When the vacancy–hafnium complex (VAl–HfAl) in wurtzite AlN (charge 0, spin 1, about Cs symmetry, nucleus: N with 2 Al at 1.81 Å and 1 Hf at 1.95 Å, 3.31 Å from the atom with the most spin) is calculated with PBEsol on HSE06 geometries, the ¹⁴N Fermi contact hyperfine constant is 2.28 MHz, the ¹⁴N anisotropic hyperfine constant b (A∥ = a + 2b) is 1.77 MHz, the CQ(¹⁴N) is -1.39 MHz and the integrated spin magnetization in the atom's Voronoi volume is 0.084 electrons.

When the vacancy–nitrogen complex (VB–NB) in h-BN (at the measured lattice, charge +1, spin 1, about C2v symmetry, nucleus: N with 1 N at 1.39 Å and 2 B at 1.47 to 1.48 Å, 1.39 Å from the atom with the most spin, mean of 2 alike) is calculated with r2SCAN on HSE06 geometries (remark: in a test radical the isotropic part was over 25% off the all-electron value), the ¹⁴N Fermi contact hyperfine constant is 1.40 MHz and the ¹⁴N anisotropic hyperfine constant b (A∥ = a + 2b) is 2.68 MHz.

When a strontium-on-gallium substitution (SrGa) in wurtzite GaN (charge 0, spin 1/2, about Cs symmetry, nucleus: N with 3 Ga at 1.96 to 1.98 Å and 1 Sr at 2.32 Å, with the most spin) is calculated with DD-PBE0 on HSE06 geometries, the ¹⁴N Fermi contact hyperfine constant is 27.6 MHz, the ¹⁴N anisotropic hyperfine constant b (A∥ = a + 2b) is 35.7 MHz, the CQ(¹⁴N) is 3.54 MHz and the integrated spin magnetization in the atom's Voronoi volume is 0.747 electrons.